Simulation summary

Crystal	Case	Functional	Minimum O-Cu distance from the solute [Å]	Bader charge of solute O [e]	Voronoi volume of the O solute [Å^3]
oxygen solute at the Σ7 CSL symmetric tilt boundary (321)[-111] in fcc copper	energetically preferred site, 0.96 nm² of boundary area per solute atom	r2SCAN	1.96	-1.10	9.3